HSE predicts that CsCd2InTe4 in P3121 has a calculated least direct gap of 1.32 eV, a density of 5.23 g/cm³ and an energy above competing phases of 68 meV/atom.